crystal & symmetry & method & result \\
\hline
AgIrS$_2$ & R$\bar{3}$m, #166 & hybrid DFT (HSE06) & computed minimum direct energy gap 2.19 eV; computed band-gap energy (incl. SOC) 1.87 eV; ρ$_{calc}$ 7.70 g/cm^3; energy above the convex hull of competing phases -55 meV per atom \\
t-lanthanum orthovanadate & - & r²SCAN+U & ρ$_{calc}$ 4.62 g/cm^3; energy above the convex hull of competing phases -170 meV per atom \\